Computed values

Crystal	Symmetry	Method	Remark	ΔEf [eV per atom]
ThOHCl	R-3m	rVV10	-	-2.50
RbCdIrCl6	P312	LAK	doubtful: it includes the strain energy of another functional's geometry	-1.39
PdNa2O2	R-3m	vdW-DF-cx	doubtful: it includes the strain energy of another functional's geometry	-0.76
CuYSrS3	Cmcm	PET-OMAD-S (machine-learned potential)	-	-1.77
SnNiAu	P4/nmm	MACE-MPA-0 (machine-learned potential)	-	-0.14
InFeLa3	P4mm	r2SCAN	-	-0.18
AgCuMgSiSe4	I-4	LDA	-	-0.47
MgCdHf2O6	Amm2	LDA	doubtful: it includes the strain energy of another functional's geometry	-3.02